SnInFe3S2 (space group R-3m) / r2SCAN meta-GGA / E_f -0.2 eV per atom
GaRh6Mn5 (space group Immm) / r2SCAN meta-GGA / E_f -0.5 eV per atom
VMnCs2Br6 (space group Fm-3m) / r²SCAN+U+rVV10 / E_f -1.6 eV per atom
CoFr2F5 (space group Pmmm) / r²SCAN+U / E_f -2.6 eV per atom
Nb14MoZn (space group P4/mmm) / r2SCAN meta-GGA / E_f 0.0 eV per atom
Pa4PSe2S (space group P2/m) / r2SCAN meta-GGA / E_f -1.5 eV per atom
CaAs2P (space group P-1) / r2SCAN meta-GGA / E_f -0.7 eV per atom
EuAgRb2F6 (space group P-1) / r2SCAN meta-GGA / E_f -3.0 eV per atom
HfTl2Br4F2 (space group C2/m) / r²SCAN+rVV10 / E_f -2.0 eV per atom
MnV2O4 (space group P21/c) / r²SCAN+U / E_f -2.4 eV per atom
Sr3B2O6 (space group C2/m) / r2SCAN meta-GGA / E_f -3.0 eV per atom
AgYSe2 (space group Cm) / r2SCAN meta-GGA / E_f -1.4 eV per atom
Rh5Ca12 (space group I4/m) / r2SCAN meta-GGA / E_f -0.3 eV per atom
Bi2ZnPd7As2 (space group C2/m) / r2SCAN meta-GGA / E_f -0.3 eV per atom
Co2TeO6 (space group P4_2/mnm) / r²SCAN+U / E_f -1.2 eV per atom
Ca13Zn2 (space group P-1) / r2SCAN meta-GGA / E_f 0.0 eV per atom
Cu2CsH3 (space group Cmcm) / r2SCAN meta-GGA / E_f -0.1 eV per atom
ThBaRb2Se4 (space group P2/m) / r²SCAN+rVV10 / E_f -2.0 eV per atom
ZrF (space group R-3m) / r²SCAN+rVV10 / E_f -2.5 eV per atom
AuRhBa3 (space group P2_1/m) / r2SCAN meta-GGA / E_f -0.4 eV per atom
Mg(OH)F (space group P212121) / r2SCAN meta-GGA / E_f -2.6 eV per atom
Fe6ZrGe6 (space group P6/mmm) / r2SCAN meta-GGA / E_f -0.2 eV per atom
Nd2GeB2O8 (space group Pbcn) / r2SCAN meta-GGA / E_f -3.0 eV per atom
Bi2Mg2Eu (space group P-3m1) / r²SCAN+rVV10 / E_f -0.7 eV per atom